Computed values

1. GeSi2N4 (Cc), under biaxial strain of -1% in the (001) plane: DFT (PBEsol) mean biaxial stress (tension positive) -5.256 GPa
2. BaSrHf2O6 (P4/mmm), under biaxial strain of +2% in the (100) plane: DFT (PBEsol) mean biaxial stress (tension positive) 7.179 GPa
3. KCuTiN2 (P-4m2), +1% biaxial strain in (001), no Poisson relaxation: DFT (LDA) (remark: doubtful) mean biaxial stress (tension positive) 2.920 GPa
4. V2WMoTe8 (Pmm2), -1.5% biaxial strain in the (010) plane: rev-vdW-DF2 mean biaxial stress (tension positive) -2.070 GPa
5. CaCuP (P63/mmc), under biaxial strain of +0.5% in the (0001) plane: DFT (PBEsol) (remark: doubtful) mean biaxial stress (tension positive) 1.393 GPa
6. brookite TiO2, under biaxial strain of -4.5% in the (001) plane: DFT (PBE) mean biaxial stress (tension positive) -14.39 GPa
7. Ba2TaSnO6 (P4/mmm), +4.5% biaxial strain in (001), no Poisson relaxation: DFT (PBEsol) mean biaxial stress (tension positive) 11.03 GPa
8. cubic SrTiO3, under biaxial strain of +3% in the (001) plane: DFT (PBEsol) mean biaxial stress (tension positive) 10.02 GPa
9. Ta2Nb2CN3 (P-6m2), +1.6% biaxial strain in (0001), no Poisson relaxation: DFT (PBE) mean biaxial stress (tension positive) 9.829 GPa
10. Ba2ZrTiO6 (P4/mmm), under biaxial strain of +3% in the (100) plane: DFT (PBE) mean biaxial stress (tension positive) 8.470 GPa
11. Ge3Si (P3m1), under biaxial strain of -2.25% in the (0001) plane: DFT (PBEsol) mean biaxial stress (tension positive) -4.576 GPa
12. WMoO6 (P21/m), under biaxial strain of +3% in the (001) plane: DFT (PBE) mean biaxial stress (tension positive) 6.612 GPa